| Crystal | Space group | System | Functional | Remark | Result |
|---|---|---|---|---|---|
| monoclinic ordered Hf0.5Zr0.5SeTe | No. 6 | -0.8% uniaxial strain parallel to [001] | LDA | - | V/N 25.7 Å3/atom |
| monoclinic Al2In5N7 | No. 5 | -0.8% (001) biaxial strain | PET-OMat-S (machine-learned potential) | - | V/N 14.2 Å3/atom |
| tetragonal SnTiPb2O6 | No. 87 | +0.5% (110) biaxial strain | LDA | - | lattice parameter along the a axis 5.572 Å; c 8.053 Å; theoretical density 8.994 g/cc; mean nearest-neighbor separation 2.087 Å; shortest O nearest-neighbour distance 1.936 Å; d_max from O to its first coordination shell 2.064 Å |
| hexagonal VTaN2 | No. 187 | +2.4% (10-10) biaxial strain | PBE | - | V/N 10.2 Å3/atom |
| Cd5S3Te2 | I-4m2 | - | r²SCAN | doubtful: it includes the strain energy of another functional's geometry | formation energy per atom -0.67 eV per atom |
| hexagonal NbCrS4 | No. 187 | - | r²SCAN+rVV10 | doubtful | V/N 17.9 Å3/atom |
| tetragonal ordered AgGa0.5Al0.5Te2 | No. 82 | - | PET-MAD-S 1.6 (machine-learned potential) | - | V/N 30.7 Å3/atom |
| tetragonal CrZrHfN3 | No. 107 | - | AM05 | - | magnetic moment per atom 0.44 μB/atom |